Calculations on Li on Mg's site next to Sc on Mg's site in MgO [Fm-3m] (charge +1, spin 1/2, about Cs symmetry, nucleus: O with 5 Mg at 2.06 to 2.11 Å and 1 Li at 2.07 Å, 2.99 Å from the atom with the most spin, mean of 2 alike) with DFT-HSE06 (remark: HSE06, which gave the structure, may spread the hole too far) yield a Fermi contact hyperfine coupling a$_{iso}$ of ¹⁷O of -4.63 MHz, a ¹⁷O dipolar hyperfine coupling T (A∥ = a$_{iso}$ + 2T) of -9.60 MHz, an electric quadrupole interaction constant eQV_zz/h of O-17 of -1.16 MHz, an asymmetry parameter η of 0.16, a N↑ − N↓ in the atom's Voronoi cell of 0.057 electrons and an atomic s spin population ρ$_s$ (PAW sphere) of 0.001 electrons.

Calculations on a C atom occupying an O lattice site paired with a La atom occupying a Hf lattice site in monoclinic HfO$_2$ (charge +2, spin 1/2, on the O site with 3 Hf at a mean 2.08 Å, about C1 symmetry, nucleus: O with 3 Hf at 2.05 to 2.21 Å and 1 La at 2.44 Å, 2.94 Å from the atom with the most spin) with r2SCAN on HSE06 geometries (remark: in a test radical the isotropic part was over 25% off the all-electron value) yield a Fermi contact hyperfine coupling a$_{iso}$ of ¹⁷O of -9.78 MHz and a ¹⁷O dipolar hyperfine coupling T (A∥ = a$_{iso}$ + 2T) of -3.49 MHz.

With r2SCAN on HSE06 geometries, we obtain for Mg on Zn's site next to Sn on Zn's site in wurtzite ZnO [P63mc] (charge +1, spin 1/2, about Cs symmetry, nucleus: O with 1 Mg at 2.02 Å, 1 Sn at 2.02 Å and 2 Zn at 2.05 Å, 2.02 Å from the atom with the most spin) (remark: probably depends on the cell's size; in a test radical the isotropic part was over 25% off the all-electron value) a Fermi contact hyperfine coupling a$_{iso}$ of ¹⁷O of -106 MHz and a ¹⁷O dipolar hyperfine coupling T (A∥ = a$_{iso}$ + 2T) of -8.08 MHz.

Calculations on a Zr atom occupying a La lattice site paired with a native O interstitial in hexagonal La$_2$O$_3$ [P$\bar{3}$m1, #164] (charge +2, spin 1/2, about C1 symmetry, nucleus: O with 4 La at 2.37 to 2.40 Å, 2.76 Å from the atom with the most spin) with PBEsol on HSE06 geometries yield a Fermi contact hyperfine coupling a$_{iso}$ of ¹⁷O of -4.45 MHz, a ¹⁷O dipolar hyperfine coupling T (A∥ = a$_{iso}$ + 2T) of -7.90 MHz, an electric quadrupole interaction constant eQV_zz/h of O-17 of -0.61 MHz and a N↑ − N↓ in the atom's Voronoi cell of 0.051 electrons.

With DD-PBE0 on HSE06 geometries, we obtain for a vanadium atom occupying an In lattice site in cubic In$_2$O$_3$ (charge 0, spin 1, on the In site with 6 O at a mean 2.19 Å, about C2 symmetry, nucleus: O with 1 V at 2.07 Å and 3 In at 2.17 to 2.25 Å, 2.07 Å from the atom with the most spin, mean of 2 alike) a Fermi contact hyperfine coupling a$_{iso}$ of ¹⁷O of 2.07 MHz, a ¹⁷O dipolar hyperfine coupling T (A∥ = a$_{iso}$ + 2T) of 1.08 MHz, an electric quadrupole interaction constant eQV_zz/h of O-17 of 1.87 MHz and a N↑ − N↓ in the atom's Voronoi cell of 0.008 electrons.

With PBEsol on HSE06 geometries, we obtain for a La atom occupying a Zr lattice site paired with an Y atom occupying a Zr lattice site in monoclinic ZrO$_2$ (charge -1, spin 1/2, about C1 symmetry, nucleus: O with 1 O at 2.14 Å, 3 Zr at 2.21 to 2.25 Å and 1 Y at 2.48 Å, 2.14 Å from the atom with the most spin) (remark: this charge is never the stable one) a Fermi contact hyperfine coupling a$_{iso}$ of ¹⁷O of -47.2 MHz, a ¹⁷O dipolar hyperfine coupling T (A∥ = a$_{iso}$ + 2T) of -56.9 MHz, an electric quadrupole interaction constant eQV_zz/h of O-17 of -5.25 MHz and a N↑ − N↓ in the atom's Voronoi cell of 0.365 electrons.

With PBEsol on HSE06 geometries, we obtain for a S atom occupying an O lattice site paired with an interstitial Cu atom in α-quartz SiO$_2$ [P3$_2$21, #154] (charge 0, spin 1/2, about C1 symmetry, nucleus: O with 2 Si at 1.62 Å, 3.21 Å from the atom with the most spin) (remark: this charge is never the stable one) a Fermi contact hyperfine coupling a$_{iso}$ of ¹⁷O of -12.4 MHz, a ¹⁷O dipolar hyperfine coupling T (A∥ = a$_{iso}$ + 2T) of -0.76 MHz, an electric quadrupole interaction constant eQV_zz/h of O-17 of -4.87 MHz and a N↑ − N↓ in the atom's Voronoi cell of 0.015 electrons.

Calculations on a Ca atom occupying an Y lattice site in cubic Y$_2$O$_3$ (charge 0, spin 1/2, on the Y site with 6 O at a mean 2.28 Å, about C1 symmetry, nucleus: O with 3 Y at 2.24 to 2.28 Å and 1 Ca at 2.37 Å, 2.96 Å from the atom with the most spin) with r2SCAN on HSE06 geometries (remark: a lower, rearranged state exists; in a test radical the isotropic part was over 25% off the all-electron value) yield a Fermi contact hyperfine coupling a$_{iso}$ of ¹⁷O of -5.07 MHz and a ¹⁷O dipolar hyperfine coupling T (A∥ = a$_{iso}$ + 2T) of -7.02 MHz.

Calculations on Cd on Ge's site in rutile GeO2 [P42/mnm] (charge 0, spin 1, about D2h symmetry, nucleus: O with 3 Ge at 1.87 to 1.91 Å, 4.44 Å from the atom with the most spin, mean of 8 alike) with DFT-HSE06 yield a Fermi contact hyperfine coupling a$_{iso}$ of ¹⁷O of -1.08 MHz, a ¹⁷O dipolar hyperfine coupling T (A∥ = a$_{iso}$ + 2T) of -1.79 MHz, an electric quadrupole interaction constant eQV_zz/h of O-17 of 7.87 MHz, an asymmetry parameter η of 0.11, a N↑ − N↓ in the atom's Voronoi cell of 0.018 electrons and a p-projected spin magnetization within the atom's PAW sphere of 0.016 electrons.

Calculations on an In atom occupying a Ga lattice site paired with a native O interstitial in β-Ga$_2$O$_3$ [C2/m, #12] (charge -1, spin 1/2, on the Ga site with 6 O at a mean 2.00 Å, about C1 symmetry, nucleus: O with 2 Ga at 1.85 to 1.86 Å and 1 In at 2.11 Å, 2.16 Å from the atom with the most spin) with r2SCAN on HSE06 geometries (remark: this charge is never the stable one; in a test radical the isotropic part was over 25% off the all-electron value) yield a Fermi contact hyperfine coupling a$_{iso}$ of ¹⁷O of -47.9 MHz and a ¹⁷O dipolar hyperfine coupling T (A∥ = a$_{iso}$ + 2T) of -36.7 MHz.

Calculations on Rh on Ti's site in rutile TiO2 [P42/mnm] (charge +1, spin 1, about Cs symmetry, nucleus: O with 3 Ti at 1.93 to 1.98 Å, 3.53 Å from the atom with the most spin, mean of 2 alike) with r2SCAN on HSE06 geometries (remark: in a test radical the isotropic part was over 25% off the all-electron value) yield a Fermi contact hyperfine coupling a$_{iso}$ of ¹⁷O of -1.92 MHz and a ¹⁷O dipolar hyperfine coupling T (A∥ = a$_{iso}$ + 2T) of -0.76 MHz.

With PBEsol on HSE06 geometries, we obtain for an Al atom occupying a Hf lattice site paired with a C atom occupying an O lattice site in HfZrO$_4$ [Pc, #7] (polar orthorhombic phase, Hf and Zr in alternate (001) planes, charge 0, spin 1/2, on the O site with 2 Hf and 1 Zr at a mean 2.11 Å, about C1 symmetry, nucleus: O with 2 Zr at 2.03 to 2.15 Å and 1 Hf at 2.07 Å, 2.74 Å from the atom with the most spin) a Fermi contact hyperfine coupling a$_{iso}$ of ¹⁷O of -9.51 MHz, a ¹⁷O dipolar hyperfine coupling T (A∥ = a$_{iso}$ + 2T) of -4.96 MHz, an electric quadrupole interaction constant eQV_zz/h of O-17 of 1.18 MHz and a N↑ − N↓ in the atom's Voronoi cell of 0.035 electrons.